Computed values

formula  space group  system  method  remark  net spin moment of the cell [μB]  largest spin moment on one atom [μB]
InAlAsSb  R3m  substitutional zinc impurity at the indium site (next to 1 As and 3 Sb), 1/8 substitution  HSE06  doubtful  0.000  0.000
PdSnSe3  C2/m  neutral Pd vacancy, 30-atom cell  rVV10  doubtful: the moment doesn't fit the electron count, so bands are partly filled on this k-mesh  1.725  0.235